First-principles data

DFT-LDA run on C4H12I4N2 (P-1), at 3 GPa finished: calculated smallest direct gap = 1.783 eV
GW (G0W0@PBEsol) run on AgH4C2N3S2 (P21/c) finished: calculated smallest direct gap = 3.937 eV
HSE06 hybrid DFT run on Ge2SeTe, two-dimensional crystal, +3% uniaxial strain along the shortest lattice vector, other dimensions fixed finished: calculated smallest direct gap = 1.174 eV, hole mass (harmonic mean over directions) = 0.156 m_e
GW (G0W0@HSE06) run on RbLiCuAs (P21/m), +1% biaxial strain in the (001) plane finished: calculated smallest direct gap = 1.681 eV